Simulation summary

| Compound | Space group | Case | Functional | Remark | E_vac − EF [eV] | measured |
|---|---|---|---|---|---|---|
| TaRhNiZn | No. 119 | (1 0 0) surface plane, 5.8 Å thick film | r²SCAN | - | 4.54 | - |
| Fe3As | No. 194 | (0001) surface plane, 4.2 Å thick film | LDA | - | 4.45 | - |
| Co8Au | I4/mmm | (001) surface, 5.3 Å film | r²SCAN | - | 4.51 | - |
| YNi2In | P63/mmc | (10-10) surface, 7.5 Å film | r2SCAN+rVV10 | - | 3.63 | - |
| Ra2AuO3 | - | slab model of the (001) surface, roughly 13 angstroms thick, using the ordered phase's crystallographic axes, outermost radium atoms replaced by barium | HSE06 | - | 1.62 | - |
| HfNb2B4 | No. 71 | (0 1 0) surface plane, 8.3 Å thick film | r²SCAN | - | 4.42 | - |
| corundum-type V2O3 | R-3c | (10-11) surface, 4.0 Å film | r²SCAN | - | 4.15 | V2O3 (R-3c): work function = 4.9 eV (photoemission spectroscopy) |
| Au3Al2 | No. 166 | (10-11) surface plane, 10.5 Å thick film | OFR2 | - | 4.52 | - |
| NbPtGe | No. 62 | (0 0 1) surface plane, 3.7 Å thick film | TM | - | 4.25 | - |
| Zr2CuZn6 | - | slab model of the (0001) surface, roughly 11 angstroms thick, using the ordered phase's crystallographic axes, outermost zinc atoms replaced by magnesium | r²SCAN | - | 4.00 | - |
| Ti3AuAl2 | No. 65 | (1 0 0) surface plane, 7.8 Å thick film | r²SCAN | - | 4.06 | - |
| SbP5 | No. 11 | (0 0 1) surface plane, 16.3 Å thick film | r²SCAN | - | 4.84 | - |
| PdAuIn2 | No. 123 | (1 1 0) surface plane, 9.4 Å thick film | HSE06 | doubtful: the k-mesh, or the interpolation on it, may be too coarse | 4.43 | - |
| FeCo2Al3 | No. 123 | (1 0 1) surface plane, 5.4 Å thick film | HSE06 | doubtful | 4.12 | - |
| NiIn6Bi2 | No. 189 | (10-10) surface plane, 13.8 Å thick film | r2SCAN+rVV10 | - | 4.29 | - |
| Y2RhSn | P21/m | (100) surface, 17.4 Å film | TASK | - | 3.41 | - |